## AlCa$_3$P$_3$ (space group #62), substitutional Nd on the Ca site (Nd$_\text{Ca}$), 4c (0.07, 0.25, 0.1)
HSE06 hybrid DFT results
remark: 4f levels left out
(+/0) CTL above the VBM: 1.54 eV
(+/0) CTL below the CBM: 0.02 eV